Simulation summary

[PBEsol] GeSb₄Se₄ in P-3m1, no. 164 (remark: doubtful: it includes the strain energy of another functional's geometry): ΔH_f = -0.2 eV per atom
[PBEsol] CuMn₃Zn₄ in Cmmm, no. 65, +2.4% shear strain between [010] and [001]: average nearest-neighbour interatomic distance = 2.564 angstrom, shortest Cu–neighbor distance in the first coordination shell = 2.549 angstrom, longest Cu–X distance (X = first-shell neighbor) = 2.764 angstrom
[MACE-MPA-0 (machine-learned potential)] In2CO in P-6m2: elastic stiffness coefficient c44 = 47.39 GPa, Poisson's ratio from the Hill-averaged bulk and shear moduli = 0.354, longitudinal acoustic velocity (polycrystalline average) = 4.497 km s⁻¹, polycrystalline transverse sound velocity = 2.135 km s⁻¹, elastic Debye temperature θ_D = 285.7 K
[PBEsol] CoO₆Zn₅ in P3m1, no. 156, -1% biaxial strain in the (0001) plane: perpendicular strain ε_⊥ along the (0001) normal = 0.997 %